| crystal | case | functional | remark | result |
|---|---|---|---|---|
| OH-terminated α-cristobalite SiO2(101) with 4.9 single Si-OH groups per nm² | band of the O-H stretch of hydrogen-bonded OH bonded to Si (the lower in wavenumber of 2 such; one mode per cell) at the reacting site after the step O-H* + SiMe3(NC4H8) → O-SiMe2(NC4H8)* + CH4, slab model with a cell area of 1.6 nm² | rev-vdW-DF2 | not checked against measurements; the product may have lower forms | infrared intensity (per cell, field normal to the surface) 1200 km/mol |
| amorphous InGaZnO4 with 6.9 OH per nm² | band of the Hf-O stretch of OH bonded to Hf and In (mixed with the bend of OH bonded to Ga and In; one mode per cell) at the reacting site before the step O-H* + O-HfCl3* → (O)2HfCl2* + HCl (earlier: HfCl4 binds at O-H and loses Cl as HCl), 1.2 nm² cell | rev-vdW-DF2 | not checked against measurements; one small patch, and a learned potential made the glass | infrared intensity (per cell, field normal to the surface) 4.9 km/mol |
| Si(001)-2x1 with a chemisorbed Cl layer | band of the Ge-Si stretch of Si bonded to three Cl and Ge (mixed with the symmetric Si-Cl stretch of Cl bonded to Si; skeletal bend at Si bonded to three Cl and Ge; one mode per cell) at the reacting site after the step SiCl2(g) + Cl* → SiCl3* (at a surface Ge atom next to Ge), slab model with a cell area of 2.4 nm² | PBEsol | not checked against measurements; the product may have lower forms | infrared intensity (per cell, field normal to the surface) 0.4 km/mol |
| OH/H-terminated AlN(10-10) (one OH on each surface Al, one H on each surface N) | band of the bend of OH bonded to Al (the lower in wavenumber of 2 such; one mode per cell) at the reacting site after the step O-H* + MoO2Cl2 → O-MoO2Cl* + HCl, slab model with a cell area of 0.9 nm² | PBEsol | not checked against measurements; the product may have lower forms; rough, from few k-points | infrared intensity (per cell, summed over both in-plane directions) 130 km/mol |
| β-Si3N4(0001) with NH2 and NH coverages of 6.0 and 6.0 nm⁻² | band of the symmetric N-H stretch of weakly hydrogen-bonded NH2 bonded to Hf and Si (one mode per cell) at the reacting site before the step N-Hf(NH2)(NMe2)2* + NH3 → N-Hf(NH2)2(NMe2)* + HNMe2 (earlier: Hf(NMe2)4 binds at N-H and loses NMe2 as HNMe2, then NH3 replaces the grafted group's NMe2 with NH2, releasing HNMe2), slab model with a cell area of 1.5 nm² | PBEsol | not checked against measurements | infrared intensity (per cell, field normal to the surface) 0.1 km/mol |
| hydroxylated anatase TiO2(001) with 4.7 terminal OH groups per nm² | band of the O-H stretch of hydrogen-bonded OH bonded to Ti (the higher in wavenumber of 2 such; one mode per cell), slab model with a cell area of 1.3 nm² | r2SCAN+rVV10 | not checked against measurements; the real surface's full reconstruction is left out | infrared intensity (per cell, field normal to the surface) 9.4 km/mol |
| clean Ru(0001) surface | band of the rock of CH3 bonded to Ru and Si (the 2nd highest in wavenumber of 3 such; one mode per cell) at the reacting site before the step Cl* + SiMe3* → SiMe3Cl (earlier: SiMe3Cl dissociates at its bond to Cl), slab model with a cell area of 1.0 nm² | rev-vdW-DF2 | not checked against measurements | infrared intensity (per cell, field normal to the surface) 0.2 km/mol |
| hydroxylated monoclinic HfO2(-111) slab carrying 2.3 bridging and 2.3 terminal OH groups per square nanometer | band of the antisymmetric Hf-O stretch of O bonded to three Hf and Si (mixed with the skeletal bend at Si bonded to three Cl and two O; one mode per cell) at the reacting site after the step O-H* + SiCl4 → O-SiCl3* + HCl, slab model with a cell area of 1.3 nm² | PBEsol | not checked against measurements; the product may have lower forms; less sure, as it couples to atoms that were held | infrared intensity (per cell, field normal to the surface) 12 km/mol |
| clean Ge(001)-(2×1) surface | band of the Ge-B stretch of BH2 bonded to two Ge (mixed with the skeletal bend at GeH bonded to B and two Ge; the higher in wavenumber of 2 such; one mode per cell) at the reacting site after the step BH3(g) → BH2* + H* (at the two atoms of one dimer (bare Ge and bare Ge)), slab model with a cell area of 2.6 nm² | PBEsol | not checked against measurements; other bonds also changed, which the equation doesn't show; the product may have lower forms; rough, from few k-points | infrared intensity (per cell, summed over both in-plane directions) 73 km/mol |
| clean Mo(110) surface | band of the antisymmetric C-H stretch of CH3 bonded to N (2 modes per cell) at the reacting site after the step NMe2* → NMe* + CH3* (earlier: NMe2 is adsorbed alone), slab model with a cell area of 1.1 nm² | PBEsol | not checked against measurements; the product may have lower forms | infrared intensity (per cell, field normal to the surface) 0.0 km/mol |
| clean Rh(111) surface | band of the skeletal bend at C bonded to Ni, O and Rh (mixed with the antisymmetric Ni-C stretch of C bonded to Ni, O and Rh; the lower in wavenumber of 2 such; one mode per cell) at the reacting site after the step Ni(CO)4 → Ni(CO)3* + CO*, slab model with a cell area of 1.0 nm² | rev-vdW-DF2 | not checked against measurements; the product may have lower forms | infrared intensity (per cell, field normal to the surface) 0.0 km/mol |
| clean Ir(111) surface | band of the skeletal bend at C bonded to Co, Ir and O (mixed with the skeletal bend at Co bonded to six C and three Ir; skeletal bend at Ir bonded to C, Co and 9 Ir; the 2nd highest in wavenumber of 3 such; one mode per cell) at the reacting site after the step CoCp(CO)2 → Co(C5H5)(CO)* + CO*, slab model with a cell area of 1.0 nm² | PBEsol | not checked against measurements; the product may have lower forms | infrared intensity (per cell, field normal to the surface) 0.3 km/mol |
| clean Cu(100) surface | band of the antisymmetric deformation of CH3 bonded to Si (mixed with the antisymmetric deformation of CH3 bonded to N; umbrella of CH3 bonded to N; 7 modes per cell) at the reacting site after the step SiMe3(NMe2) → SiMe3* + NMe2*, slab model with a cell area of 1.0 nm² | PBEsol | not checked against measurements; the product may have lower forms | infrared intensity (per cell, field normal to the surface) 1.5 km/mol |
| hydroxylated α-Al2O3(1-102) surface with 4.1 terminal and 4.1 bridging OH groups per nm² | band of the bend of OH bonded to Al (one mode per cell) at the reacting site before the step O-H* + SiMe3(NMe2) → O-SiMe3* + HNMe2, slab model with a cell area of 1.2 nm² | r2SCAN+rVV10 | not checked against measurements | infrared intensity (per cell, field normal to the surface) 17 km/mol |
| H-saturated Si0.5Ge0.5(100)-(2×1) with one H per dimerized surface atom | band of the antisymmetric Hf-N stretch of N bonded to two C and Hf (mixed with the rock of CH3 bonded to C; one mode per cell) at the reacting site after the step Si-H* + Hf(NEtMe)4 → Si-Hf(NEtMe)3* + HNEtMe, slab model with a cell area of 1.2 nm² | PBEsol | not checked against measurements; one random arrangement of the alloy; the product may have lower forms | infrared intensity (per cell, field normal to the surface) 0.4 km/mol |